compound; symmetry; system; method; computed energy band gap [eV]
TaSBr3; P-1; -; DFT-HSE06; 2.51
CoFeO(AsO4); C2/c, monoclinic; -; DFT-HSE06; 2.94
Ni2PdO6; P-31m, trigonal; -; DFT-HSE06; 2.41
Cd2In2S5; R3m, rhombohedral; non-spin-polarized; r2SCAN+rVV10; 0.94